When tetragonal Ba-Sr-Zn compound BaSr2Zn in P4mm is calculated with PET-OMAD-S (machine-learned potential), the average volume per atom is 41 Å^3/atom.
When monoclinic potassium magnesium gold selenide (KMgAuSe2) in P2/c is calculated with optB88-vdW, the average volume per atom is 27 Å^3/atom.
When orthorhombic Nb-W-Pt compound Nb2WPt in Immm is calculated with SG4, the average volume per atom is 16 Å^3/atom.
When orthorhombic scandium aluminum oxide (Sc3AlO) in Cmmm is calculated with DFT (r2SCAN), the average volume per atom is 17 Å^3/atom.
We ran MACE-MPA-0 (machine-learned potential) on triclinic BeCdGeOS3 in P1 (+1% equibiaxial strain in (010)) and found that its average volume per atom is 19 Å^3/atom.
We ran DFT (r2SCAN) on trigonal CNSi2Zr4 in P-3m1 and found that its average volume per atom is 16 Å^3/atom.
When tetragonal Y-Pd-Ga compound Y2PdGa in P4/mmm is calculated with DFT (PBEsol), the average volume per atom is 21 Å^3/atom.
When trigonal magnesium beryllium arsenide (MgBe2As2) in P-3m1 is calculated with LAK, the average volume per atom is 16 Å^3/atom.
We ran DFT (r2SCAN) on orthorhombic GaMg2N4P in Pmn21 (+0.8% equibiaxial strain in (001)) and found that its average volume per atom is 11 Å^3/atom.
When orthorhombic magnesium zinc oxide (Mg3ZnO4) in Pmmm (at 16 gigapascals) is calculated with r2SCAN+rVV10, the average volume per atom is 9 Å^3/atom.
We ran PET-OMAD-S (machine-learned potential) on hexagonal SiSn in P63mc (+2% equibiaxial strain in (0001)) and found that its average volume per atom is 28 Å^3/atom.
We ran revTPSS on trigonal Cd4S2SeTe in P3m1 and found that its average volume per atom is 29 Å^3/atom.